DFT results

With LDA (VWN), we obtain for Cu3Mg2P (space group R-3m) (constrained to the Mg2Cu3As lattice) a N(E) within ~0.2 eV of E_F of 0.278 states/eV per atom.

With PBEsol, we obtain for MgSr5 (space group R32) (remark: doubtful: the average over energy may be far from the value at the Fermi level itself, and can even change the other way) a N(E) within ~0.2 eV of E_F of 1.240 states/eV per atom.

With r²SCAN, we obtain for CSi3 (space group P-3m1) (uniaxial strain ε = +2% along [11-20]) a N(E) within ~0.2 eV of E_F of 0.143 states/eV per atom, a total energy per atom referenced to zero strain of 3.088 meV atom⁻¹ and a longitudinal stress in uniaxial tension (+) or compression (−) of 3.437 GPa.

With r²SCAN, we obtain for Ir2PtNi (space group I-4m2) a N(E) within ~0.2 eV of E_F of 1.127 states/eV per atom and a ⟨v_F⟩ of 3.512 10⁵ m/s.

With HSE12s, we obtain for AlHfNiZn (space group P63mc) a N(E) within ~0.2 eV of E_F of 0.247 states/eV per atom.

With PBEsol, we obtain for Al2OY4 (space group I4/mmm) (constrained to the Y4In2O lattice) (remark: doubtful: the average over energy may be far from the value at the Fermi level itself, and can even change the other way) a N(E) within ~0.2 eV of E_F of 0.594 states/eV per atom.

With LDA, we obtain for Pt3Se4Te2 (space group P-3m1) (remark: doubtful: it relaxed to a cell whose proportions differ from the given one's by over 8%) a N(E) within ~0.2 eV of E_F of 0.374 states/eV per atom.

With r2SCAN+rVV10, we obtain for RuTa3 (space group Cmcm) a N(E) within ~0.2 eV of E_F of 0.455 states/eV per atom.

Calculations on IrScSi3 (space group I4mm) (constrained to the YIrSi3 lattice) with r²SCAN yield a N(E) within ~0.2 eV of E_F of 0.278 states/eV per atom.

With OFR2, we obtain for AlIr2Ti (space group I4/mmm) a N(E) within ~0.2 eV of E_F of 0.234 states/eV per atom and a ⟨v_F⟩ of 7.176 10⁵ m/s.

With HSE06, we obtain for Cd4Co (space group I4/m) a N(E) within ~0.2 eV of E_F of 0.260 states/eV per atom.

Calculations on TaTiW3 (space group I4mm) with rMS-RPBEl yield a N(E) within ~0.2 eV of E_F of 0.902 states/eV per atom.

Calculations on MoNi2Al (space group P4/mmm) (+3% shear strain between [110] and [001]) with SCAN+rVV10 yield a N(E) within ~0.2 eV of E_F of 0.760 states/eV per atom, a ⟨v_F⟩ of 3.818 10⁵ m/s, a total energy per atom referenced to zero strain of 5.393 meV atom⁻¹ and a σ_shear of 4.773 GPa.

With vdW-DF2, we obtain for Ga2LaPd2Y (space group P-3m1) a N(E) within ~0.2 eV of E_F of 0.866 states/eV per atom.

With r²SCAN, we obtain for BaMgCu2P2 (space group P-3m1) (-1% biaxial strain in the (11-20) plane) a N(E) within ~0.2 eV of E_F of 0.076 states/eV per atom, a total energy per atom referenced to zero strain of 1.891 meV atom⁻¹ and a mean in-plane normal stress in the tension-positive convention of -1.660 GPa.

Calculations on AuLaSnZn2 (space group I4mm) with HSE06 yield a N(E) within ~0.2 eV of E_F of 0.349 states/eV per atom.